First-principles data

formula, space group, case, theory, energy relative to the unstrained cell [meV/atom], "mean in-plane stress, positive in tension [GPa]"
Sr2Pd4As3Pb, P-4m2, "-2.25% biaxial strain in the (110) plane, other dimensions held", MACE-MPA-0 (machine-learned potential), 11.56, -4.058